PET-OMat-S (machine-learned potential) run on SnFe₃ [Pm3̄n] (remark: without LO-TO splitting) finished: highest Γ-point phonon frequency = 266 cm-1
PET-OMAD-S+D3(BJ) (machine-learned potential) run on C20H8N2S4 [P21] (remark: without LO-TO splitting) finished: highest Γ-point phonon frequency = 3142 cm-1
DFT (PBEsol) run on RuMo₈ [I4/mmm] (remark: without LO-TO splitting) finished: highest Γ-point phonon frequency = 249 cm-1
PET-MAD-S 1.6 (machine-learned potential) run on W₄MoTa [C2/m] (remark: without LO-TO splitting) finished: highest Γ-point phonon frequency = 229 cm-1
MEAM (force field) run on Co₈Cr [I4/mmm] (remark: without LO-TO splitting) finished: highest Γ-point phonon frequency = 240 cm-1
r2SCAN+D3(BJ) run on C₃H₂₀N₄O₁₀ [Fmm2], 1 GPa (remark: without LO-TO splitting) finished: highest Γ-point phonon frequency = 3543 cm-1
BEEF-vdW run on NaSrGeNbO₆ [F4̄3m] (remark: without LO-TO splitting) finished: highest Γ-point phonon frequency = 836 cm-1
DFT (PBEsol) run on Cr₂MoNbC₂ [Pm] (remark: without LO-TO splitting) finished: highest Γ-point phonon frequency = 745 cm-1
SevenNet-0 (machine-learned potential) run on VMn₂CoO₆ [R3] (remark: without LO-TO splitting) finished: highest Γ-point phonon frequency = 628 cm-1
MACE-MPA-0 (machine-learned potential) run on Sc₂Pb₂O₅ [C2/m] (remark: without LO-TO splitting) finished: highest Γ-point phonon frequency = 613 cm-1
MACE-MPA-0 (machine-learned potential) run on Cu₂LiSbSe₄ [I4̄2m] (remark: without LO-TO splitting) finished: highest Γ-point phonon frequency = 314 cm-1
DFT (PBEsol) run on ordered In₀.₇₅Ga₀.₂₅Te₀.₂₅S₀.₇₅ [Pm] (remark: without LO-TO splitting) finished: highest Γ-point phonon frequency = 323 cm-1
GFN1-xTB (tight binding) run on 4H-Ge [P63/mmc], +1.5% shear strain between [0001] and [11-20] (remark: without LO-TO splitting) finished: highest Γ-point phonon frequency = 232 cm-1; vs measured: unstrained Ge (diamond, Fd-3m): highest zone-centre phonon 300.6 cm⁻¹ (Raman)
SevenNet-l3i5 (machine-learned potential) run on Ni₇Rh₂ [Fmmm] (remark: without LO-TO splitting) finished: highest Γ-point phonon frequency = 275 cm-1
EAM (force field) run on AgCu8 [I4/mmm] (remark: without LO-TO splitting) finished: highest Γ-point phonon frequency = 262 cm-1
DFT (PBEsol) run on H4MnP3NS6 [R3] (remark: without LO-TO splitting) finished: highest Γ-point phonon frequency = 3268 cm-1